DFT results

We ran PET-OMat-S (machine-learned potential) on NbSi$_2$Ti$_2$ (No. 127) (ε_[110] = -1.5%, uniaxial) and found that its lowest optical-branch frequency at the BZ center (negative for an imaginary mode) is 129.5 cm^-1.
We ran r2SCAN+rVV10 on Ag$_2$S$_4$W (No. 121) (ε_[100] = +3%, uniaxial) and found that its lowest optical-branch frequency at the BZ center (negative for an imaginary mode) is 46.63 cm^-1.
We ran r²SCAN on Ga7PAs6 (I-4m2) (on the lattice of Ga7PSb6) and found that its lowest optical-branch frequency at the BZ center (negative for an imaginary mode) is 43.08 cm^-1.
When NaHClBr (Cm) (-0.75% biaxial strain in the (100) plane) is calculated with r²SCAN, the lowest optical-branch frequency at the BZ center (negative for an imaginary mode) is 71.79 cm^-1, the average high-frequency dielectric constant is 2.441 and the n$_∞$ (orientational average) is 1.562.
When half-Heusler BiRhZr (under biaxial strain of +2% in the (001) plane) is calculated with GGA-PBEsol, the lowest optical-branch frequency at the BZ center (negative for an imaginary mode) is 148.6 cm^-1.
When As$_3$BiIn$_4$ (No. 215) is calculated with r²SCAN, the lowest optical-branch frequency at the BZ center (negative for an imaginary mode) is 40.50 cm^-1.
We ran r²SCAN on Ba$_2$O$_3$Sr (No. 63) (at p = 1.5 GPa) and found that its lowest optical-branch frequency at the BZ center (negative for an imaginary mode) is 89.20 cm^-1, its average high-frequency dielectric constant is 4.064 and its n$_∞$ (orientational average) is 2.016.
We ran r²SCAN on AlO$_4$Sr$_2$ (No. 139) and found that its lowest optical-branch frequency at the BZ center (negative for an imaginary mode) is 127.0 cm^-1.
When Cr5S4 (I4/m) (on the lattice of V5S4) is calculated with PET-OMat-S (machine-learned potential), the lowest optical-branch frequency at the BZ center (negative for an imaginary mode) is 127.6 cm^-1.
We ran GGA-PBEsol on Ba$_3$OSi (No. 74) (at p = 3 GPa) and found that its lowest optical-branch frequency at the BZ center (negative for an imaginary mode) is 14.52 cm^-1.
When Al$_3$AsSb$_2$ (No. 119) is calculated with optB86b-vdW, the lowest optical-branch frequency at the BZ center (negative for an imaginary mode) is 59.48 cm^-1.
When ordered HgSe$_{0.75}$Te$_{0.25}$ (No. 160) is calculated with GGA-PBEsol, the lowest optical-branch frequency at the BZ center (negative for an imaginary mode) is 17.23 cm^-1.